PBEsol+U run on LuZn3PAs2 (P-6m2, No. 187), -0.5% uniaxial deformation along [0001] finished: volume = 24.1 Å³ per atom
PBE+D3(BJ) run on MgCd5S6 (P3m1) finished: volume = 24.6 Å³ per atom
PBE run on PdNi2ZnSb4 (P2/m), +1.5% biaxial strain in the (100) plane finished: volume = 20.2 Å³ per atom
MACE-MPA-0+D3(BJ) (machine-learned potential) run on Te3O4 (Pmmm) finished: volume = 21.9 Å³ per atom
PBEsol run on La2CoHfO6 (P4/mmm, No. 123) finished: volume = 12.4 Å³ per atom
PBE run on LuGa2AlO6 (R3), R3 order with 46% unlike pairs finished: volume = 10.5 Å³ per atom
PBEsol run on Au2In (P63/mmc) finished: volume = 18.9 Å³ per atom
r2SCAN run on Ru3Ir5 (Amm2, No. 38), (001) in-plane biaxial strain of +1.2% finished: volume = 14.2 Å³ per atom
CHGNet 0.3.0 (machine-learned potential) run on AlGa2As3 (I-4m2, No. 119) finished: volume = 23.7 Å³ per atom
SevenNet-l3i5+D3(BJ) (machine-learned potential) run on LaLuO3 (P3m1), -0.8% uniaxial strain along [0001] finished: volume = 14.3 Å³ per atom
PET-OMat-S (machine-learned potential) run on ZrTaSiGe (Pmm2, No. 25) finished: volume = 17.6 Å³ per atom
PET-MAD-S 1.6+D3(BJ) (machine-learned potential) run on ordered In0.5Ga0.5S0.75Se0.25 (P3m1, No. 156), (0001) in-plane biaxial strain of +0.5% finished: volume = 24.7 Å³ per atom
PET-OMat-S (machine-learned potential) run on AuPd4In3 (P-6m2, No. 187) finished: volume = 19.4 Å³ per atom
PBE run on ordered Hf0.5Ti0.5O2 (P2/c, No. 13), +0.5% uniaxial deformation along [001] finished: volume = 11.4 Å³ per atom
PBEsol run on MnCoPt2 (Pmmm) finished: volume = 13.3 Å³ per atom
PET-MAD-S 1.6 (machine-learned potential) run on LiOsO3 (R-3c) finished: volume = 9.7 Å³ per atom